DFT results

GGA-PBE gives InGaAlP3 (P3m1) a formation enthalpy of -0.41 eV atom⁻¹.
r²SCAN gives CoNiSi2 (Pmn21) (remark: doubtful: it includes the strain energy of another functional's geometry) a formation enthalpy of -0.46 eV atom⁻¹.
PET-OMat-S (machine-learned potential) gives Ni2NCl (P-4m2) a formation enthalpy of 0.04 eV atom⁻¹.
r²SCAN predicts that TaCo2Al (P4/mmm) (remark: doubtful: it includes the strain energy of another functional's geometry) has a formation enthalpy of -0.31 eV atom⁻¹.
LAK gives VNb2TaO8 (Cmm2) (remark: doubtful: it includes the strain energy of another functional's geometry) a formation enthalpy of -2.89 eV atom⁻¹.
GGA-PBEsol predicts that MgZr2O5 (Cmcm) has a formation enthalpy of -3.33 eV atom⁻¹.
GGA-PBEsol gives CrFeNi2P2 (P-62m) (remark: doubtful: it includes the strain energy of another functional's geometry) a formation enthalpy of -0.56 eV atom⁻¹.
GGA-PBEsol gives Hf2TiTaSi4 (Pmm2) a formation enthalpy of -0.48 eV atom⁻¹.
WC gives TiNb2MoN4 (P2/m) a formation enthalpy of -1.39 eV atom⁻¹.
GGA-PBEsol gives B2 PdAl (Pm-3m) a formation enthalpy of -0.90 eV atom⁻¹. In the lab, PdAl (phase not stated) shows a formation enthalpy of -185 kJ/mol, or -0.958 eV/atom.
WC gives Pb2HfTiO6 (P4/mmm) (remark: doubtful: it includes the strain energy of another functional's geometry) a formation enthalpy of -2.44 eV atom⁻¹.
optB86b-vdW predicts that Si2CGe (P3m1) has a formation enthalpy of 0.17 eV atom⁻¹.
SevenNet-0 (machine-learned potential) predicts that Sn3GeSi2N8 (Pm) has a formation enthalpy of -0.20 eV atom⁻¹.
LDA predicts that NaMgP (P63mc) has a formation enthalpy of -0.47 eV atom⁻¹.
GGA-PBEsol gives CsCl-type MnHg (Pm-3m) (remark: not the ground state) a formation enthalpy of 0.33 eV atom⁻¹. Experimentally, it has a formation enthalpy of -1 kcal/mol.
PET-OMAD-S (machine-learned potential) predicts that MoWS4 (P-6m2) (remark: doubtful: it includes the strain energy of another functional's geometry) has a formation enthalpy of -0.94 eV atom⁻¹.